Computed values

the gas-phase oxidative addition RhH(PF3)3 + H2 → RhH3(PF3)3 by r2SCAN-D4//ωB97X-D3(BJ) (remark: the same calculation in ωB97M-V missed its lab check on transition metals' reaction enthalpies) -> enthalpy of reaction at 298 K -60.6 kJ/mol
bare Cu(111), band of the bend of CH bonded to two C and Cu (the 7th highest in wavenumber of 8 such; 2 modes per cell) at the reacting site after the step RuCp2 → Ru(C5H5)* + C5H5*, 0.9 nm² cell by r2SCAN+rVV10 (remark: such values missed their lab check in r2SCAN+rVV10; the product may have lower forms) -> ν̃_harm of the band's lowest-wavenumber component 733 cm⁻¹, harmonic frequency ω of the band's highest-frequency mode 742 cm⁻¹
(0001)-oriented wurtzite AlN between shorted (111)-oriented platinum electrodes, 8 cation planes thick, fcc Pt strained to fit the film, abrupt single-domain model, with 1/3 H added for each outermost cation at its top interface, at the top electrode by r2SCAN+rVV10 (remark: this method missed its lab check; an electrode reconstructed; includes any change in the interface's bonding) -> change in electron Schottky barrier height on polarization reversal (P away from minus toward the electrode) -0.02 eV, effective electrode screening length (λ_eff) -0.001 Å
interstitial Y in amorphous Ta50Si20N30, seeded in the largest open-volume sites and relaxed, site-averaged by r2SCAN (remark: a learned potential made the glass) -> net Bader charge on Y in the relaxed resting position 1.66 e, Bader volume of Y at its equilibrium site 13.3 Å³, magnetic moment of Y at rest 0 μ_B, shortest Y–X distance (X = any atom), relaxed geometry 2.30 Å
hydroxylated monoclinic HfO2(-111), with 2.3 terminal OH and 2.3 bridging OH per nm², reaction O-H* + VO(OiPr)3 → O-VO(OiPr)2* + iPrOH (first ligand exchange), 1.31 nm² cell by HSE06-D3(BJ)//r2SCAN+rVV10 (remark: r2SCAN+rVV10 missed its lab check on barriers; includes a rearrangement after desorption) -> overall energy barrier including desorption (largest rise from any state to a later one) 0.52 eV
zinc-blende GaP in F-43m, O on P's site next to a vacancy of Ga, charge -2, C3v symmetry, local vibrational mode: the 2nd highest of 2, in a phonon gap by r2SCAN (remark: its lab check passed, but had no case like this; the cell may be too small) -> isotopic shift in harmonic frequency when the defect's ¹⁶O is replaced by ¹⁸O -9.6 cm⁻¹
amorphous In-Ga-Zn-O (In:Ga:Zn = 1:3:6), O atom (neighbours Ga at 1.81 Å (which has 4 O), Zn at 1.96 Å (5 O), In at 2.11 Å (6 O)), quenched, defect-free, sample ID 6, 1 eV broadening applied, energy calibrant: measured ZnO peak by r2SCAN with half a core hole (remark: such values missed their lab check; a learned potential made the glass) -> X-ray absorption onset E_onset at the O K edge (0.25 Mb criterion) 532.11 eV, E_centroid (O K-edge XAS, 528–548 eV) 538.72 eV, E_peak (O K-edge XAS, peak 1 of 3) 536.2 eV, position of the 2nd of 3 oxygen K-edge absorption peaks 539.4 eV, O K-edge absorption peak energy (3rd of 3 peaks) 544.5 eV
one gallium atom on free-standing graphene with a six-atom hole (one ring) whose 6 rim atoms each carry one fluorine atom by r2SCAN+rVV10 (remark: this method missed its lab check) -> energy at the top of the pass-through barrier, relative to the atom far from the sheet -0.50 eV, ΔETS for passing through the sheet (ref. bulk Ga) 2.54 eV, energy change from an adatom on the pristine sheet to the transition state for crossing the sheet 0.49 eV
VN (vanadium(III) nitride) in Fm-3m, stretched along [111], otherwise unconstrained by r2SCAN (remark: in r2SCAN the structure is unstable, or nearly so, even before it's strained) -> volumetric strain at a tensile strain of 1% 0.4 %, volumetric strain at a tensile strain of 2.5% 0.9 %, volumetric strain at a tensile strain of 5% 1.8 %, volumetric strain at a tensile strain of 7.5% 2.6 %, volumetric strain at a tensile strain of 10% 3.2 %, volumetric strain at a tensile strain of 12.5% 3.9 %
silanol-terminated SiO2(101) in the α-cristobalite structure, αOH = 4.9 OH/nm² (single silanols only), reaction O-Cr(acac)2* + H2O → O-Cr(OH)(acac)* + Hacac (co-reactant's ligand exchange; following O-H* + Cr(acac)3 → O-Cr(acac)2* + Hacac; the grafted Cr is bonded to one O and one OH of the surface), 1.63 nm² surface cell by ωB97M-V//r2SCAN+rVV10 (remark: not checked against measurements) -> reactant adsorption energy (negative if bound) -0.80 eV, reaction energy ΔE, separated reactants → separated products 2.22 eV, energy of reaction from isolated reactants to isolated products, at the best site identified 1.61 eV, reaction energy ΔE, separated reactants → adsorbed products (before desorption) 0.30 eV, product desorption energy 1.92 eV
WSi2 (tungsten silicide) in I4/mmm, 0.2 at% Si above stoichiometry by r2SCAN + transition-state theory with r2SCAN vibrations (remark: this method missed its lab check on diffusion in compounds; a lower path may exist; may not be converged with the cell's size) -> diffusion activation energy Q in the c direction at 300 °C for net transport of entire formula units (not tracer diffusion) 7.64 eV, log10 Dc of whole formula units (Dc in cm²/s, net transport along c, not tracer) at 100 °C -103.9, log10 Dc of whole formula units (Dc in cm²/s, net transport along c, not tracer) at 300 °C -68.1, log10 Dc of whole formula units (Dc in cm²/s, net transport along c, not tracer) at 400 °C -58.1, D0,c(formula unit), net transport, not tracer 0.1 cm²/s, pressure-derived activation volume Va of the formula-unit mass-transport diffusivity (non-tracer), along [001] 0.31 atomic volumes
alpha-Al2O3 in R-3c, interstitial Fe, charge +3, 1 unpaired electron by PBEsol (remark: sensitive to a small gap between the defect's levels) -> Fe–O bond-stretching stiffness for each of the 4 O atoms closest to Fe 10.8 eV/Å², k_stretch(Fe–O) for the 5th–6th nearest O 10.9 eV/Å², Fe–Al bond-stretching stiffness for each of the 2 Al atoms closest to Fe 9.9 eV/Å²
HCOOH(a) → CHOH(a) + O(a) on the Mo(110) surface with a preadsorbed oxygen density of 6.2 atoms/nm², surface cell area 1.12 nm² by harmonic transition-state theory on optB88-vdW//rev-vdW-DF2 (remark: the same calculation in rev-vdW-DF2 missed its lab check on clean surfaces' barriers; the barrier may be too high, as the path starts above the reactants' lowest state) -> log10 of the forward rate coefficient in s⁻¹ at 200 °C 8.8, log10 of the forward rate coefficient in s⁻¹ at 300 °C 9.6, log10 of the forward rate coefficient in s⁻¹ at 400 °C 10.1
amorphous In-Ga-Zn-O (In:Ga:Zn = 1:4:1), Ga atom (bonded to 4 O at 1.82 to 1.88 Å) (the 2nd highest in coupling of 3 such), undefected host, quenched structure no. 6 by r2SCAN with semicore states (remark: such values missed their lab check; a learned potential made the glass; the sign means little, as η is near 1) -> ⁷¹Ga C_Q -12.9 MHz
hexagonal lanthanum sesquioxide, Zn_La defect, charge 0, spin 1/2, about Cs symmetry, nucleus: La with 7 O at 2.32 to 2.84 Å, 5.28 Å from the atom with the most spin, mean of 2 alike by DD-PBE0 on HSE06 geometries (remark: a lower, rearranged state exists) -> spin density integrated over the atom's Voronoi cell 0.000 electrons
Ni2Al3 intermetallic in P-3m1, vacancy-mediated migration of Hf, substitutional on the Al site, paired with an Al vacancy, chemical potentials limited by the elemental phases or spontaneous vacancy formation, competing compounds neglected by r2SCAN (remark: this method missed its lab check; an upper bound; diffusion in real samples may be far faster) -> activation energy for diffusion including vacancy formation in the nickel-rich limit 2.74 eV, activation energy for diffusion including vacancy formation in the aluminum-rich limit 3.81 eV
GaN(10-10) surface passivated with one fluorine atom on every top-layer gallium and one hydrogen atom on every top-layer nitrogen, etch step *Ga + *NH + HF(g) + H2O(g) → *Ga-F + *NH-H + H2O(g) (HF splitting its H-F bond over Ga and NH, with H2O as the proton's relay), 0.99 nm² surface cell by HSE06-D3(BJ)//r2SCAN+rVV10 -> calculated thin-slab energy gap before the reaction step, taking surface states into account 3.85 eV, vacuum-aligned HOMO level of the starting slab -8.71 eV, E_LUMO − E_vac of the slab before reaction -4.86 eV
anatase TiO2 with 1 Mg for Ti and 1 W for Ti in 16 formula units, lowest arrangement found, stress-free, space group Pmm2, the ideal anatase cell's axes a ≤ b by PBEsol on r2SCAN+rVV10 geometries (remark: not checked against measurements) -> mean Born dynamical charge of titanium in the a direction 6.45 e, average Z*bb(Ti) 6.45 e, Born effective charge along c averaged over all Ti ions 5.50 e, mean Born dynamical charge of magnesium in the a direction 2.38 e, average Z*bb(Mg) 2.71 e, Born effective charge along c averaged over all Mg ions 2.41 e
V_Si defect in the near-interface region of SiO2-on-Si0.75Ge0.25(110) with Si0.75Ge0.25 pseudomorphically strained to Si, in the Si0.75Ge0.25, 2.9 Å away from interface 1, site bonded to 2 germanium and 2 silicon atoms by HSE06 (remark: one site in one model; a metastable level; the carrier is trapped on other atoms nearby; this method missed its lab check) -> thermodynamic charge transition level ε(-1/-2) referenced to the Si0.75Ge0.25 valence band maximum 0.70 eV, trap depth below the Si0.75Ge0.25 conduction band edge, -1/-2 transition 0.19 eV, (-1/-2) charge transition level above the a-SiO2 VBM 4.52 eV, CTL (-1/-2) depth below the a-SiO2 CBM 2.95 eV
reaction Si2H6* + Cl* → SiH3SiH2* + HCl* on Si-terminated PtSi(011) (axes b < a < c) precovered with 6.3 Cl per nm², surface cell area 1.58 nm² by harmonic transition-state theory on optB88-vdW//rev-vdW-DF2 (remark: the same calculation in rev-vdW-DF2 missed its lab check on clean surfaces' barriers; the barrier may be too high, as the path starts above the reactants' lowest state; the surface itself rearranges; the layer rearranges into a higher form than its reference, and a lower one may exist) -> log10(k_rev/s⁻¹) at 300 °C, per site at unit coverages 2.5
w-aluminium nitride, Pt_i defect, charge state 0, orientational average by PBEsol (partly with r2SCAN force constants) + T-matrix and Boltzmann transport (remark: the same calculation in r2SCAN missed its lab check) -> lattice contribution to the thermal conductivity at 300 K with 1 × 10¹⁷ defects per cm³ 308 W/m·K, 300 K lattice thermal conductivity at a defect density of 1E18 cm-3 282 W/m·K, phononic thermal conductivity at 300 K with 1 × 10¹⁹ defects per cubic centimetre 197 W/m·K, lattice thermal conductivity (LTC) with 1 × 10^20 defects/cm^3 at T = 300 K 70.0 W/m·K
isolated slab with 8 metal-atom layers built from bulk P21/c Hf0.5Zr0.5O2 in the (110) orientation, layered Hf/Zr ordering, 1 adsorbed NH3 per face, 38 Å² surface cell by one-shot HSE06 on r2SCAN+rVV10 orbitals and geometries (remark: not checked against measurements; the lowest empty level may be a vacuum state; sensitive to the arrangement of H; the k-mesh can miss a band edge) -> electron affinity (EA) at the higher-vacuum-level face 0.70 eV, EA (lower-vacuum-level face) 0.53 eV, calculated energy band gap (counting any surface states) 4.87 eV
cleavage of SiH2I2* into SiH2I* + I* on a NbSi2(10-12) slab terminated by Si and pre-covered by 3.9 N(CH3)2 per nm², surface cell area 1.53 nm² by harmonic transition-state theory on rev-vdW-DF2 (remark: this method missed its lab check on clean surfaces' barriers; the layer rearranges into a higher form than its reference, and a lower one may exist; any barrier to entering the layer is left out; only an estimate, as no saddle converged) -> log10 γ (reaction probability per gas-phase collision with the surface, no blocking by the layer, 300 °C) -8.0
the aqueous cleavage of the Si-O bond of Si(CH3)(OH)2-OSiH3 (a cluster model of a low-k organosilicate) by OH⁻, 4 further explicit waters, etchant at 1 mol/L, associative path by ωB97M-V/C-PCM//B3LYP-D4 (remark: this method missed its lab check) -> overall free-energy barrier ΔG‡ (25 °C, largest climb from the reactants or any earlier minimum) 59.3 kJ/mol, log₁₀(k_TST/s⁻¹) per bond (25 °C, [etchant] = 1 M) 2.4